According to DFT (PBEsol), a W atom occupying a Mo lattice site (W_Mo) in MoN (molybdenum mononitride) (space group Amm2) (under -3% of biaxial strain in the (10-10) plane, 25% W) has a lattice parameter along the a axis of 2.741 Å, a b-axis length of 2.759 Å, a c lattice constant of 5.050 Å, a mean dopant–neighbour distance over the 6 closest atoms of 2.127 Å and a per-atom volume change ΔV/V0 of 0.308 %.

At the EAM (force field) level, CoCuNi (space group C2/m) (remark: without LO-TO splitting) shows a highest phonon wavenumber at q = 0 (without LO–TO splitting) of 308 1/cm.